First-principles data

Task: estimate the PBE+SOC result for ordered GaSe0.25S0.75 (Pm) (remark: doubtful: it includes the strain energy of another functional's geometry).
Answer: E_form -0.57 eV per atom

Task: estimate the PBE+U result for ordered Ba0.5Sr1.5VO4 (Cm).
Answer: E_form -2.99 eV per atom

Q: What does MS2 give for KNaBeF4 (P63) (remark: doubtful)?
A: The harmonic mean of the directional hole effective masses is 5.790 m0.

Q: What does PBE give for Ta2NbN3 (P-6) (-2.25% biaxial strain in the (10-10) plane)?
A: The volume is 11.2 Å3/atom.

Task: estimate the PET-OMat-S (machine-learned potential) result for TaP (P-6m2) (on the lattice of MoP).
Answer: elastic modulus C44 264.3 GPa

Task: estimate the PBEsol result for ordered Sn0.2Si0.8C (Imm2) (+1% biaxial strain in the (001) plane, other dimensions held) (remark: doubtful).
Answer: static ε_r 11.4

Q: What does PBE give for Pb2WO5 (Pnma)?
A: The E_form is -1.69 eV per atom.

Q: What does PBEsol give for Nowotny–Juza LiZnAs?
A: The bulk modulus B is 63 GPa.

Task: estimate the r2SCAN result for ordered Cd0.5Hg0.5Te (Pmc21) (+3.6% uniaxial strain along [100], other dimensions held).
Answer: calculated energy band gap 0.18 eV

Q: What does MACE-MPA-0 (machine-learned potential) give for Ga3PAs2 (P3m1) (-1% uniaxial strain along [1-100])?
A: The volume is 22.7 Å3/atom.

Task: estimate the PET-OMat-S (machine-learned potential) result for FeCrGe (P63/mmc) (remark: without LO-TO splitting).
Answer: highest optical phonon frequency at Γ 282 cm-1

Task: estimate the PET-MAD-S 1.6 (machine-learned potential) result for GaAl5P6 (Cm) (+3% biaxial strain in the (100) plane).
Answer: strain energy per atom 13.64 meV atom⁻¹ and mean biaxial stress (tension positive) 3.442 GPa

Q: What does PBEsol give for In2GaAlO6 (P-6m2)?
A: The a is 3.293 angstrom, the lattice parameter c is 11.98 angstrom, the density ρ is 6.230 g/cc, the average nearest-neighbor distance is 1.964 angstrom, the minimum distance from Al to its nearest neighbors is 1.875 angstrom and the d_max from Al to its first coordination shell is 1.901 angstrom.

Task: estimate the PBE result for La3Si2N3O4 (Immm).
Answer: density ρ 6.628 g/cc, average nearest-neighbor distance 2.104 angstrom, a 3.641 angstrom, unit-cell edge length b 3.727 angstrom, lattice parameter c 21.37 angstrom and average nearest-neighbor distance at the 6-coordinate Si site 1.967 angstrom

Q: What does PBEsol give for LaCN2Cl (P21/m) (+3% biaxial strain in the (001) plane)?
A: The harmonic mean of the directional hole effective masses is 2.916 m0, the strain energy per atom is 15.75 meV atom⁻¹ and the mean biaxial stress (tension positive) is 5.261 GPa.

Task: estimate the SevenNet-0 (machine-learned potential) result for Ga2AlP3 (Cc) (+0.75% uniaxial strain along [001]).
Answer: volume 20.9 Å3/atom